Formula, Symmetry, Theory, Result
IrNa2Rb2O4, P2_1/c, r²SCAN, electron effective mass at 3° from the c axis 25 m_e
Sn3Y2La3, P6_3/mcm, r²SCAN, shear modulus 32.7 GPa; modulus of elasticity 81.0 GPa; Poisson's ratio σ 0.24; theoretical density 6.13 g/cc; B 51.1 GPa; AU 0.17
Ga3RuCa2, P6_3/mmc, r²SCAN, B0 74 GPa
CuTlCs2F6, Fm-3m, r²SCAN, effective mass of electrons 6.00 m_e
PbGeTe2, R-3m, r²SCAN, r2SCAN Eg w/o SOC 0.74 eV
Na4PoS, I41/amd, r2SCAN shifted to the HSE06 gap + spin-orbit coupling, RI at 589 nm (polarization ⊥ c) 2.34; refractive index for 589 nm light polarised parallel to the c-axis 2.33
C28H32Br2CuN8O2, P-1, r2SCAN+rVV10, N 2p electron count per atom (filled states) 3.3; occupied N 2p band centre relative to the VBM -5.27 eV; H 1s electron count per atom (filled states) 0.6; occupied H 1s band centre relative to the VBM -6.26 eV; Cu 3d electron count per atom (filled states) 9.3; occupied Cu 3d band centre relative to the VBM -1.87 eV
Ag2HPO4, P3112, GW (G0W0@r2SCAN), computed minimum direct band gap 3.76 eV; quasi-particle pole strength at the valence band top 0.77; Z_CBM 0.82; computed band gap in the presence of spin-orbit coupling 3.49 eV; computed Eg^dir (with SOC) 3.72 eV
Ca2Ag5Al5, Amm2, r²SCAN, real part ε1 of the complex permittivity for 633 nm light -2.9; absorptive part ε2 of the complex permittivity for 633 nm light 26
Ga2CuCoLa, P4/nmm, r²SCAN, max. atomic-sphere spin moment ms 1.28 μB
Pd4Ag4Au5, I4/m, r²SCAN, computed band gap in the presence of spin-orbit coupling 0.00 eV
PtLaSb, P6_3mc, HSE, computed band-gap energy 0.0 eV